Computed values

LiAg2AlF6 (space group Fm-3m) was studied in HSE12s, where its calculated electronic band gap equals 4.87 eV.
Ba4ZnCd (space group Cmmm) was studied in DFT-r2SCAN, where its enthalpy of formation equals -0.20 eV atom⁻¹.
Within B3PW91, CaZnPH (space group R-3m) is found to have a calculated electronic band gap of 1.99 eV.
LiNbOsSi (space group F-43m) was studied in N12, where its enthalpy of formation equals -0.58 eV atom⁻¹.